First-principles data

## half-Heusler IrHfSb [F-43m, No. 216], Nb at the Hf position (Nb(Hf)), 1-in-16 replacement
DFT (LDA) results
remark: doubtful: the moment doesn't fit the electron count, so bands are partly filled on this k-mesh
net spin magnetic moment per cell: 0.760 μB
maximum spin magnetic moment on a single atom: 0.357 μB

## ordered Cs₀.₅Rb₀.₅Li₂Sb [Pmm2, No. 25], neutral Sb vacancy (V(Sb)) (site 2 of 2), simulation box of 32 atoms
DFT (r2SCAN) results
remark: doubtful: the moment doesn't fit the electron count, so bands are partly filled on this k-mesh
net spin magnetic moment per cell: 0.750 μB
maximum spin magnetic moment on a single atom: 0.043 μB